Crystal, Space group, Case, Theory, Remark, Result
rhombohedral Al2PSb, No. 160, 4 GPa, r2SCAN, -, volume 23.5 Å³ per atom
rhombohedral HgGeSb2, No. 166, same cell size and shape as InGeSb2, r2SCAN, without LO-TO splitting, highest zone-center phonon 128 cm⁻¹
AgTlSe2, R-3m, +1.2% biaxial strain in the (11-20) plane, HSE06, without LO-TO splitting, highest zone-center phonon 125 cm⁻¹
WTiSiGe3, Amm2, -, HSE06, -, computed band gap 0.00 eV
1T-hafnium diselenide, -, 1 GPa, HSE06+D3(BJ), -, volume 22.9 Å³ per atom
trigonal GaAlSeS, No. 156, -, rVV10, -, volume 23.9 Å³ per atom
orthorhombic tungsten trioxide, No. 60, uniaxial strain ε = +1% along [100], r2SCAN, -, lowest optical phonon at the zone centre (negative if imaginary) -39.82 cm⁻¹
RhPtSi, F-43m, -, LDA, without LO-TO splitting, highest zone-center phonon 369 cm⁻¹